Computed values

* tetragonal (P42/nmc) Hf$_{0.5}$Zr$_{0.5}$O$_2$ doped with Si on 3.12% of the cation sites, plus uncompensated vacancies on 3.12% of the O sites, stress-free, one quasi-random Zr16Hf15SiO62 cell: r²SCAN+rVV10 effective coordination number of Si 4.0, average bond length of Si 1.673 angstrom, effective coordination number of Hf 6.5, average bond length of Hf 2.131 angstrom, effective coordination number of Zr 6.4, average bond length of Zr 2.153 angstrom
* process MnI(g) + e⁻ → Mn⁺(g) + I(g) + 2e⁻: PBE0-D3(BJ)//ωB97X-D3(BJ) (remark: not checked against measurements; includes a large, rough spin-orbit shift) thermochemical reaction threshold ΔE(0 K) 9.65 eV
* Ga-doped anatase TiO$_2$ (3 Ga substituting for Ti and 1 interstitial Ga per 12 formula units), lowest arrangement found, stress-free, space group P1: DD-PBE0 on r²SCAN+rVV10 geometries (remark: not checked against measurements) calculated bandgap energy 4.0 eV
* Ge(OH)$_3$–OGeH$_3$ + H2O (aqueous Ge–O cleavage, GeO$_2$ cluster model), 3 further explicit waters, in pure water, associative path: r²SCAN-D4/SMD//B3LYP-D4 (remark: this method missed its lab check) free energy of activation ΔG$_{act}$ (25 °C, max. rise from reactants or any prior minimum) 48.2 kJ mol⁻¹, log10 of the Eyring rate constant per bond (s⁻¹) in pure water at 25 °C 4.3
* SiCl4 adsorbed on Ni-terminated δ-Ni2Si(100) (axes b < a < c): rev-vdW-DF2 nearest-neighbour Cl_ads–Ni_surf distance 2.32 angstrom, r$_{max}$(Cl–Si), adsorbate-internal bonds 2.08 angstrom
* hydrogen–vanadium neutral-atom pair in isolation, lowest electronic state found, relative to the separate atoms: scalar-relativistic ωB97M-V (remark: not checked against measurements) pair potential V(r) at r = 0.05 Å 4681.0 eV, pair potential V(r) at r = 0.07 Å 2981.1 eV, pair potential V(r) at r = 0.1 Å 1775.6 eV, pair potential V(r) at r = 0.125 Å 1258.1 eV, pair potential V(r) at r = 0.15 Å 939.7 eV, pair potential V(r) at r = 0.2 Å 577.7 eV
* non-crystalline In–Ga–Zn oxide with [In]:[Ga]:[Zn] = 10:1:1, In atom (neighbours O at 2.05, 2.09 and 2.09 Å; H at 1.85 and 2.01 Å; nearest metal In at 3.36 Å; 1.66 Å from the defect) at an O vacancy holding two H (charge 0; as two H on metals; the missing O was bonded to 3 In; nearest metals In at 1.7 Å, In at 2.3 Å, In at 2.3 Å, In at 3.1 Å and In at 3.6 Å): r2SCAN meta-GGA (remark: such values missed their lab check, which had only other elements; a learned potential made the glass; the sign means little, as η is near 1) QCC C_Q for In-115 -126 MHz, quadrupole asymmetry parameter η 0.88
* YAl$_3$N$_4$ (Cm), Zn$_\text{Y}$ center, an ordered alloy, with the pure elements as reservoirs: rev-vdW-DF2 with HSE06 band edges (remark: not checked against measurements) defect formation energy E^f for a mid-gap Fermi level 2.15 eV, favored charge state for the Fermi level at the gap center -1 e
* loss of H⁺ from the C$_7$H$_6$NO$_4$⁺ cation to give neutral C$_7$H$_5$NO$_4$ in water, ligand, in any protonation state: dipicolinate: r²SCAN-D4/SMD//B3LYP-D4 with no outer waters and a literature proton hydration energy (remark: the same calculation in ωB97M-V/SMD missed its lab check; the method's mean absolute error on like measurements is 3.4 log units) negative base-10 logarithm of the acid dissociation constant at 25 °C -3.1
* wurtzite ZnO (P63mc), F on O's site next to Na on Zn's site, in its lowest form at each charge: r2SCAN meta-GGA (remark: not checked against measurements) V$_{rel}$ (q = 0) 7.6 Å3, dE_f/dε for biaxial strain in the (001) plane, tension positive, q = 0 -90 meV/%, strain sensitivity of the defect formation energy under [100] uniaxial tensile stress, signed minimum over orientations (q = 0) -26 meV/%, strain sensitivity of the defect formation energy under [100] uniaxial tensile stress, signed maximum over orientations (q = 0) -19 meV/%
* orthorhombic antipolar ZrO$_2$ (space group No. 61, Pbca) containing silicon on 9.38% of its cation sites, stress-free, one quasi-random Zr29Si3O64 cell: DFT (PBEsol) (remark: not checked against measurements) min(a$_{pc}$, b$_{pc}$, c$_{pc}$) 4.997 angstrom, middle pseudocubic lattice parameter 5.078 angstrom, longest edge of the pseudocubic cell 5.191 angstrom
* electron-induced loss of a singly charged bromine cation from gas-phase TaClBr$_2$ leaving neutral TaClBr and 2 free electrons: PBE0-D3(BJ)//ωB97X-D3(BJ) (remark: not checked against measurements; a ground state's spin is unsure) thermochemical reaction threshold ΔE(0 K) 15.82 eV
* interstitial O in a stack of orthorhombic Hf0.5Zr0.5O2 between TiN(111) electrodes, 1.2 Å from the electrode's outer plane at interface 2, 6.3×10¹³ per cm²: DFT (PBEsol) (remark: one site in one model; the oxide holds a little charge at the Fermi level; only its sign was checked against measurements) electron Schottky barrier shift (positive if the effective work function rises) -0.01 eV
* the reaction SiI3OC(CH3)(CHC(CH3)(O))* → acac* + SiI3* on Si-terminated NiSi2(111), acac: acetylacetonate: RPBE//rev-vdW-DF2 (remark: a lower, chelated state may have been missed; only an estimate, as no saddle converged) activation energy (E$_a$) relative to the adsorbed reactant state 0.98 eV
* the gas-phase reaction Hf(NMe2)3(StBu) → Hf(NMe2)3(SH) + Me2C=CH2: transition-state theory on r²SCAN-D4//PBE0-D3(BJ) (remark: not checked against measurements) log10 of the high-pressure-limit rate constant in s⁻¹ at 200 °C -6.6, log10 of the high-pressure-limit rate constant in s⁻¹ at 300 °C -2.9, log10 of the high-pressure-limit rate constant in s⁻¹ at 400 °C -0.4
* amorphous Si3N4 with 4.3 NH2 and 4.3 NH per nm², reaction C2F3O2* + H* → CHF3 + CO2* at a full inhibitor layer of CF3COOH (bound by CF3COOH + NH2* → C2O2F3* + NH3; 3.4 per nm²), 1.16 nm² cell: transition-state theory on rev-vdW-DF2//r²SCAN+rVV10 (remark: r2SCAN+rVV10 missed its lab check on layers' densities and losses; its edge-sharing tetrahedra may be unusually reactive; one patch of a glass that a learned potential made; the loss may only thin the layer; the slab has a lower form) log₁₀ of the net reaction rate per surface site (s⁻¹) at 150 °C, side reactions ignored -18.1, log₁₀ of the net reaction rate per surface site (s⁻¹) at 250 °C, side reactions ignored -12.0, log₁₀ of the net reaction rate per surface site (s⁻¹) at 350 °C, side reactions ignored -7.9, log₁₀ of the net reaction rate per surface site (s⁻¹) at 450 °C, side reactions ignored -4.9